DFT results

formula & symmetry & theory & remark & result \\
\hline
intermetallic SrCoGa4 & Pmma & DFT (PBEsol) & - & bulk modulus 67 GPa \\
Li11Mn13O32 (lithium manganese oxide) & C2/m & r2SCAN+U & the magnetic order is undecided & net magnetization 0.68 Bohr magnetons per atom \\